Simulation summary

1. O diffusion along the coincidence interface of Cu(111) with N-terminated wurtzite AlN(000-1), matched at 13:9 surface cells, rotated by 13.9°, AlN strained by -2.2% and -2.2%: r²SCAN (remark: this method missed its lab check; an idealized interface; some host atoms leave their sites in the lowest form; the cell's two interfaces act on each other across the thin layer) energy of the interstitial O above the most stable state of O there 0.00 eV
2. 4H-silicon carbide, Si-site vanadium complexed with interstitial C, 4H polytype, charge +2, spin 1/2, on the quasi-cubic site of Si, about Cs symmetry, nucleus: Si with 4 C at 1.87 to 1.90 Å, 4.09 Å from the atom with the most spin, mean of 2 alike: r²SCAN on HSE06 geometries (remark: the isotropic part lacks core polarization) isotropic ²⁹Si hyperfine coupling a -16.6 MHz, axial ²⁹Si hyperfine coupling b (A∥ = a + 2b) -2.42 MHz
3. reaction Rh(acac)(cod)* → Rh(CH3C(O)CHC(CH2)O)(cod)* + H* on Rh(211) precovered with 7.9 O per nm², 1.78 nm² cell, acac: acetylacetonate, cod: 1,5-cyclooctadiene: rev-vdW-DF2 C-H distance in the transition state (breaking bond) 1.57 Å, magnitude of the transition state's imaginary frequency (rigid slab) 931 cm-1, net Bader charge on the adsorbate in the transition state 0.53 e, zero-point correction to the forward barrier -0.15 eV
4. clean (2 × 1) Si(001) surface, band of the bend of SiH bonded to Ge and two Si (2 modes per cell) at the reacting site after the step SiH2Cl2(g) → SiHCl2* + H* (at the two atoms of one dimer (bare Si and bare Ge)), lateral cell size 2.4 nm²: r²SCAN+rVV10 (remark: not checked against measurements; the product may have lower forms) infrared intensity (per cell, field normal to the surface) 0.4 km/mol